Calculated properties

- [Zr(C6H12NO3)(OH)(H2O)] species in an aqueous medium, distorted octahedral, singlet, ligand bound by 3 alcohol O and 1 amine N; ligand, in any protonation state: triethanolamine: B3LYP-D4/C-PCM with no outer waters oxygen–hydrogen bond length for the most positive hydrogen 0.971 angstrom, zero-point energy correction 590.5 kJ/mol, CN(Zr) 6
- aqueous species In(C3H4N2)2(OH)(H2O)3²⁺, octahedral, singlet, ligand bound by 2 ring N, protonated at ring N ×2; ligand, in any protonation state: pyrazole: B3LYP-D4/C-PCM with no outer waters oxygen–hydrogen bond length for the most positive hydrogen 0.973 angstrom, zero-point energy correction 610.7 kJ/mol, CN(In) 6
- [Ba(C2O4)(OH)(H2O)6]⁻(aq), distorted dodecahedral, singlet, ligand bound by 1 carboxyl O; ligand, in any protonation state: oxalate: B3LYP-D4/C-PCM with no outer waters oxygen–hydrogen bond length for the most positive hydrogen 0.970 angstrom, zero-point energy correction 468.3 kJ/mol, CN(Ba) 8
- [TiCl2(OH)3(H2O)]²⁻(aq), distorted Oh, 2S+1 = 2: B3LYP-D4/C-PCM with no outer waters oxygen–hydrogen bond length for the most positive hydrogen 0.975 angstrom, zero-point energy correction 166.3 kJ/mol, CN(Ti) 6
- [Zn(C6H6NO6)(H2O)2]⁻(aq), distorted octahedral, singlet, ligand bound by 1 amine N and 3 carboxyl O; ligand, in any protonation state: nitrilotriacetate: B3LYP-D4/C-PCM with no outer waters oxygen–hydrogen bond length for the most positive hydrogen 0.971 angstrom, zero-point energy correction 471.7 kJ/mol, CN(Zn) 6
- aqueous [Au(C2H3N3)2(H2O)2]³⁺, square planar, singlet, ligand bound by 2 ring N, protonated at ring N ×2; ligand, in any protonation state: 1,2,4-triazole: B3LYP-D4/C-PCM with no outer waters oxygen–hydrogen bond length for the most positive hydrogen 0.980 angstrom, zero-point energy correction 467.3 kJ/mol, CN(Au) 4
- aqueous [Sn(NH3)(H2O)4]²⁺, roughly square pyramidal, singlet: B3LYP-D4/C-PCM with no outer waters oxygen–hydrogen bond length for the most positive hydrogen 0.973 angstrom, zero-point energy correction 351.4 kJ/mol, CN(Sn) 5
- [AsO(C2H3O2)(OH)]⁻(aq), trigonal pyramidal, singlet, ligand bound by 1 carboxyl O; ligand, in any protonation state: acetate: B3LYP-D4/C-PCM with no outer waters oxygen–hydrogen bond length for the most positive hydrogen 0.974 angstrom, zero-point energy correction 172.6 kJ/mol, CN(As) 3